Simulation summary

gaseous Co(SiH3)(CO)4⁻, doublet, anion of: tetracarbonyl(silyl)cobalt | ωB97X-D3(BJ) | Hirshfeld charge on the Co atom: -0.16 e | Hirshfeld charge on the silyl ligand: -0.23 e | least positive Hirshfeld charge on one carbonyl ligand: -0.21 e | most positive Hirshfeld charge on one carbonyl ligand: -0.12 e | Hirshfeld spin population on the Co atom: 0.45 | Hirshfeld spin population on the silyl ligand: 0.04
(2×2) phase of fcc-site O on Ir(111) at 1/4 ML coverage, surface Ir atom (bonded to H and 9 Ir; 1.2 Å below the adsorbate-free surface's top heavy atom; one of 2 alike) beside intact adsorbed ZrCp(NMe2)3, adsorbed at an areal density of 0.98/nm² | r2SCAN ΔSCF on r2SCAN+rVV10 geometries (remark: its lab check passed, but had no case like this) | core-level Ir 4f7/2 binding energy (from the Fermi level, calibrated to one measured line): 60.38 eV | core-level Ir 4f7/2 binding-energy shift (relative to the substrate's own line): -0.43 eV | initial-state part of the Ir 4f7/2 shift (relative to the substrate's own line): -0.53 eV | final-state (screening) part of the Ir 4f7/2 shift (relative to the substrate's own line): 0.10 eV
addition reaction RuO$_{4}$ + SiH$_{4}$ → RuH(O)$_{3}$(SiH$_{3}$O) in the gas phase | PBE0-D3(BJ)//ωB97X-D3(BJ) (remark: not checked against measurements; a species has a lower, rearranged form) | reaction enthalpy at 298 K: 16.0 kJ/mol
free-standing (0001) film of 10 cation layers cut from layered hexagonal (P63/mmc) ZnO, hkl relative to a 3.4 Å × 3.4 Å × 4.4 Å cell, unpassivated | one-shot HSE06 on r2SCAN+rVV10 orbitals and geometries (remark: not checked against measurements; the k-mesh can miss a band edge) | ionisation energy (mean of both faces): 6.79 eV | electron affinity (mean of both faces): 3.88 eV | calculated band gap (counting any surface states): 2.91 eV
the gas-phase dissociative ionization e⁻ + GeOBr2 → GeOBr + Br⁺ + 2 e⁻ | ωB97M-V//ωB97X-D3(BJ) (remark: not checked against measurements) | thermochemical threshold energy at 0 K: 14.31 eV
aqueous cleavage of the Ge-Ge bond of GeH2(GeH3)-GeH3 (a cluster model of germanium) by acid hydrolysis with H3O⁺, 1 M etchant, +3 explicit H2O, direct reaction, no adduct formed | PBE0-D3(BJ)/SMD//B3LYP-D4 (remark: this method missed its lab check; ωB97M-V's barriers for Ge and SiGe are far above those from measured etch rates) | Gibbs energy barrier at 25 °C (largest rise from the reactants or any minimum reached first): 190.1 kJ/mol | log10 of the Eyring rate per bond in s⁻¹ (25 °C, 1 mol/L of etchant): -20.5
a-InGaZnO (In:Ga:Zn = 1:1:2), O atom (bonded to 3 In and 1 Ga; 3.31 Å from the defect) at an O vacancy holding two H (charge +2; as one H on metal and a hydroxyl; the missing O was bonded to 3 In and 1 Zn; nearest metals Zn at 1.9 Å, In at 2.0 Å, In at 2.3 Å, In at 2.9 Å and Zn at 3.7 Å) | LAK on r2SCAN geometries (remark: such values missed their lab check; a learned potential made the glass) | quadrupole coupling C_Q of ¹⁷O: 1.86 MHz
hydroxylated m-ZrO$_{2}$(-111) with 4.5 bridging OH/nm², reaction [C2H3O2]* + Ru(tmm)(CO)3 → [C2H3O2]Ru(tmm)(CO)2* + CO (Ru(tmm)(CO)3 = tricarbonyl(trimethylenemethane)ruthenium) at a full inhibitor layer of acetic acid (bound by AcOH + OH* → C2H3O2* + H2O; 4.5 per nm²), 1.33 nm² supercell | r2SCAN+rVV10 | reacting Ru-O distance at the transition state: 2.69 Å | reacting Ru-C distance at the transition state: 2.85 Å
amorphous Si3N4 with 4.3 NH2 and 4.3 NH per nm², reaction N-H* + HfCl4 → N-HfCl3* + HCl at a full inhibitor layer of butylamine (bound by BuNH2 → C4H11N*; 1.7 per nm²), 1.16 nm² cell, gas at 10 Pa | transition-state theory on HSE06-D3(BJ)//r2SCAN+rVV10 (remark: not checked against measurements; its edge-sharing tetrahedra may be unusually reactive; no saddle was found; one patch of a glass that a learned potential made; the products lie above the transition state; the slab has a lower form; with estimated vibrations) | log10 of the reaction probability per collision (250 °C): 0.0
loss of SH from gas-phase Nb(SH)$_{2}$⁺ to form Nb(SH)⁺ | ωB97M-V//ωB97X-D3(BJ) (remark: not checked against measurements) | dissociation energy at 0 K: 3.25 eV
the gas-phase reaction CH3CH2SH + Si(O)(OSiH3)3 → CH3CHSH + Si(OH)(OSiH3)3, second reactant: a molecular model of a non-bridging oxygen, which is an Si-O radical; surface modeled: silica | r2SCAN-D4//ωB97X-D3(BJ) (remark: not checked against measurements) | reaction enthalpy at 298 K: -122.7 kJ/mol
amorphous HfO$_{2}$ surface with an OH density of 6.7 nm⁻², reaction O-[C3H9Si]* + Hf(NMe2)4 → O-Hf(NMe2)3* + [C3H9Si]NMe2 (Hf(NMe2)4 = tetrakis(dimethylamido)hafnium) at a full inhibitor layer of methoxytrimethylsilane (bound by SiMe3(OMe) + H* → SiC3H9* + CH4O; 2.5 per nm²), less one molecule per cell,, surface cell area 1.19 nm², p = 10 Pa | transition-state theory on optB88-vdW//r2SCAN+rVV10 (remark: not checked against measurements; one patch of a glass that a learned potential made; with estimated vibrations) | log10 of the net rate per site in s⁻¹, ignoring competing reactions (150 °C): -11.9 | log10 of the net rate per site in s⁻¹, ignoring competing reactions (250 °C): -11.1 | log10 of the net rate per site in s⁻¹, ignoring competing reactions (350 °C): -10.6